Computed values

With PBEsol+D3(BJ), we obtain for AlGa3Se6 (Cm, #8) a me* of 0.22 m0.